Simulation summary

r²SCAN+D4 predicts that rhombohedral Bi2TeS2 in R3m, No. 160 has a net magnetic moment of 0.00 μB per atom.
r2SCAN meta-GGA gives orthorhombic Hf2ZnB2 in Cmmm, No. 65 a net magnetic moment of 0.00 μB per atom.
r2SCAN meta-GGA predicts that orthorhombic Rb6SeI in Amm2, No. 38 has a net magnetic moment of 0.00 μB per atom.
r2SCAN meta-GGA gives cubic Sc3Mg5 in Im-3m, No. 229 a net magnetic moment of 0.00 μB per atom.
r2SCAN meta-GGA predicts that rhombohedral Li2CaCu2As2 in R-3m, No. 166 has a net magnetic moment of 0.00 μB per atom.
r2SCAN meta-GGA gives trigonal ordered Cs0.5Li0.5ReO4 in P-3m1, No. 164 a net magnetic moment of 0.00 μB per atom.
HSE06+D3 gives ScO(OH) in Cmc21 a net magnetic moment of 0.00 μB per atom.
DFT (PBEsol) predicts that hexagonal Zr3Nb2Ga3 in P63/mcm, No. 193 has a net magnetic moment of 0.00 μB per atom.
r2SCAN meta-GGA predicts that tetragonal Nb2Sn4Sb in P4/mbm, No. 127 has a net magnetic moment of 0.00 μB per atom.
r2SCAN meta-GGA gives rhombohedral Rb4Ta3SbO12 in R-3m, No. 166 a net magnetic moment of 0.00 μB per atom.
r2SCAN meta-GGA predicts that tetragonal TlPaO4 in P4/nbm, No. 125 has a net magnetic moment of 0.00 μB per atom.
DFT (PBEsol) gives hexagonal ReAg3P2 in P-6m2, No. 187 a net magnetic moment of 0.00 μB per atom.